TaNb (space group P21/m)
functional: r2SCAN
unscreened Drude ħω_p: 7.50 eV
minimum unscreened plasma energy over polarizations: 7.03 eV
energy of the lowest-lying plasmon: 10.01 eV
−Re(ε)/Im(ε) at a wavelength of 633 nm: 0.27
α_s (opaque sample): 31 %
daylight transmission at 10 nm thickness: 32 %